Computed values

- YCuSi2 (space group Cmcm): r2SCAN+rVV10 net magnetic moment μ 0.00 μB/atom
- τ-boride Ta₂Co₂₁B₆: DFT (r2SCAN) net magnetic moment μ 0.86 μB/atom